TaN(10-11) [P-62m] on a KO(111) substrate by r2SCAN+rVV10 with HSE06 band edges (remark: this method failed a lab check: a barrier's change between two metals on one substrate) → Schottky barrier to the conduction band 2.82 eV, Schottky barrier to the valence band 1.41 eV
TmAu(111) on a Ba3As2O8(0001) substrate by r2SCAN+rVV10 with HSE06 band edges (remark: this method failed a lab check: a barrier's change between two metals on one substrate; 4f levels left out) → Schottky barrier to the conduction band 0.54 eV, Schottky barrier to the valence band 5.73 eV
Sc5Si3–CdTe(001) interface by r2SCAN with HSE06 band edges (remark: this method failed its lab check) → Schottky barrier to the conduction band 0.49 eV, Schottky barrier to the valence band 0.75 eV
substitutional As on the Si site at the C49-TiSi2(021)/Si(110) interface, 1.19×10¹⁴ per cm² by HSE06 (remark: an idealized interface; the same calculation in r2SCAN failed its lab check) → electron Schottky barrier height 0.42 eV, SBH for holes 0.73 eV
Rh(111) on a Sb2Se3(100) substrate by r2SCAN+rVV10 with HSE06 band edges (remark: this method failed a lab check: a barrier's change between two metals on one substrate) → Schottky barrier to the conduction band 0.96 eV, Schottky barrier to the valence band 0.38 eV
NbN(100) contact to 1L WSSe (Se side down) by r2SCAN+rVV10 with HSE06 band edges (remark: this method failed a lab check: a barrier's change between two contacts, against spectra) → Schottky barrier to the conduction band 0.343 eV, Schottky barrier to the valence band 1.587 eV
V3Sb(100) on a CdO(100) substrate by r2SCAN+rVV10 with HSE06 band edges (remark: this method failed a lab check: a barrier's change between two metals on one substrate) → Schottky barrier to the conduction band -1.22 eV, Schottky barrier to the valence band 2.09 eV
Fm-3m LaSb(100) on P3121 Te(10-10) by r2SCAN+rVV10 with HSE06 band edges (remark: this method failed a lab check: a barrier's change between two metals on one substrate) → Schottky barrier to the conduction band 0.43 eV, Schottky barrier to the valence band -0.01 eV
Cr(110) on top of ZnTiO3(10−14) by r2SCAN+rVV10 with HSE06 band edges → Schottky barrier to the conduction band 0.93 eV
Te impurity on the As site at the Pd(001)/GaAs(001) interface, 1.56×10¹⁴ per cm² by r²SCAN (remark: a lone dopant may differ; an idealized interface; this method failed its lab check on Si and Ge) → electron Schottky barrier height 0.44 eV, SBH for holes 0.52 eV
I4/mmm Pa(101) on C2/m As2Te3(100) by r2SCAN+rVV10 with HSE06 band edges (remark: this method failed a lab check: a barrier's change between two metals on one substrate) → Schottky barrier to the conduction band 0.09 eV, Schottky barrier to the valence band 0.57 eV
WC–AlN(0001) interface by r2SCAN with HSE06 band edges (remark: this method failed its lab check) → Schottky barrier to the conduction band 2.61 eV, Schottky barrier to the valence band 2.99 eV
Er–SiGe(001) interface by r2SCAN with HSE06 band edges (remark: 4f levels left out) → Schottky barrier to the conduction band 0.25 eV, Schottky barrier to the valence band 0.79 eV
YCu5(0001) on a GaF3(0001) substrate by r2SCAN+rVV10 with HSE06 band edges (remark: this method failed a lab check: a barrier's change between two metals on one substrate) → Schottky barrier to the conduction band 0.24 eV, Schottky barrier to the valence band 7.52 eV
Pm-3m PrMg(100) on P63/mmc MoSe2(0001) by r2SCAN+rVV10 with HSE06 band edges (remark: this method failed a lab check: a barrier's change between two metals on one substrate; 4f levels left out) → Schottky barrier to the conduction band 0.39 eV, Schottky barrier to the valence band 1.01 eV
VGe2–c-BN(110) interface by r2SCAN with HSE06 band edges (remark: this method failed its lab check) → Schottky barrier to the conduction band 2.83 eV, Schottky barrier to the valence band 2.95 eV
PdAs2(110) on a cubic ZrO2(110) substrate by r2SCAN+rVV10 with HSE06 band edges (remark: this method failed a lab check: a barrier's change between two metals on one substrate) → Schottky barrier to the conduction band 1.35 eV, Schottky barrier to the valence band 3.65 eV
Er3Si5–Si(001) interface, with Sr segregation by r2SCAN with HSE06 band edges (remark: this method failed its lab check; 4f levels left out) → Schottky barrier to the conduction band 0.16 eV, Schottky barrier to the valence band 0.96 eV
ZrN(100) contact to 1L antimonene by r2SCAN+rVV10 with HSE06 band edges (remark: the sheet didn't stay whole; this method failed a lab check: a barrier's change between two contacts, against spectra) → Schottky barrier to the conduction band 0.565 eV, Schottky barrier to the valence band 0.904 eV
PdTe(10-10) on a BaHfN2(001) substrate by r2SCAN+rVV10 with HSE06 band edges (remark: this method failed a lab check: a barrier's change between two metals on one substrate) → Schottky barrier to the conduction band 1.74 eV, Schottky barrier to the valence band 0.40 eV
BeAu on ZnO(0001) by r2SCAN with HSE06 band edges (remark: this method failed its lab check) → Schottky barrier to the conduction band 0.52 eV, Schottky barrier to the valence band 1.98 eV
Ti5Te4(110) on a CdSnAs2(110) substrate by r2SCAN+rVV10 with HSE06 band edges (remark: this method failed a lab check: a barrier's change between two metals on one substrate) → Schottky barrier to the conduction band 0.11 eV, Schottky barrier to the valence band 0.08 eV
amorphous P0.7Hf0.3O2.35/GaN stack by r2SCAN with hybrid band edges (remark: a learned potential made the glass; this method failed a lab check: barrier for electrons) → CBO (insulator − the semiconductor) 3.944 eV
Hf4CuSi4–β-Ga2O3(001) interface by r2SCAN with HSE06 band edges (remark: this method failed its lab check) → Schottky barrier to the conduction band 0.04 eV, Schottky barrier to the valence band 4.15 eV